a shorted capacitor of wurtzite ZnO (0001) between Zr(0001) electrodes, 8 cation planes thick, hcp Zr strained to fit the film, single domain
functional: r²SCAN+rVV10
remark: this method missed its lab check; an interface reacted; sensitive to the k-mesh; a band edge is near the Fermi level in r2SCAN+rVV10, so carriers may spill into the film; includes any change in the interface's bonding
Φn(P away from electrode) − Φn(P toward electrode): 0.09 eV
effective screening length λ: 0.005 angstrom